Calculated properties

vdW-DF3-opt2 predicts that Ba2N (dibarium nitride) [R-3m, no. 166] has a density of 4.76 g/cm³, an energy above competing phases of -81 meV/atom and a states at Fermi level of 0.76 per eV per atom. mBJ gives Hf3TeSe5 [P31m, no. 157] a theoretical excess of the least direct gap over the band gap in mBJ of 0.69 eV. DFT (r2SCAN) gives RbHg2F6 [Fm-3m, no. 225] a bulk modulus of 68 GPa. r2SCAN+rVV10 gives Li2MnCl4 [C2/m, no. 12] a volume of 19 Å³ per atom. r2SCAN+rVV10 gives MgSnBr4 [C2/m, no. 12] a volume of 30 Å³ per atom. DFT (r2SCAN) predicts that Nb2Mn4Si5 [Ibam, no. 72] has a magnetic moment of 0.0 μB per atom. hybrid DFT (HSE06) gives ZnPdPt2O6 [Cmmm, no. 65] a theoretical band gap of 2.2 eV. DFT (r2SCAN) predicts that Li8CrO6 [P6_3cm, no. 185] has a volume of 9 Å³ per atom. DFT-PBEsol gives Cs3AuF6 [C2/m, no. 12] a volume of 23 Å³ per atom. a test of r2SCAN's magnetic order (no splitting calculated) gives K3Cu3FeF12 [R-3, no. 148] a mean altermagnetic splitting in HSE06 of 0.000 eV. r2SCAN+rVV10 gives Ca3La2Sb4 [P-3m1, no. 164] a magnetic moment of 0.0 μB per atom. DFT (r2SCAN) predicts that In5PbBi4 [I-4, no. 82] has a formation energy of 0.0 eV per atom. In the lab, CuBr (sphalerite, F-43m) shows a formation enthalpy of -0.5421 eV/atom. PBE+D3 gives CuBr (copper monobromide) [P4_2/m, no. 84] a formation energy of -0.2 eV per atom. DFT (r2SCAN) gives LiScSiO4 [Cmcm, no. 63] a magnetic moment of 0.0 μB per atom. PBE0 predicts that LaZr2F11 [Ibam, no. 72] has a formation energy of -4.1 eV per atom. DFT (r2SCAN) gives MgAl2Ge2 [P-3m1] a magnetic moment of 0.0 μB per atom.